{"compound": "hexagonal PuClF", "space_group": "P-6m2", "method": "r2SCAN", "cell volume per atom [Å³/atom]": 19}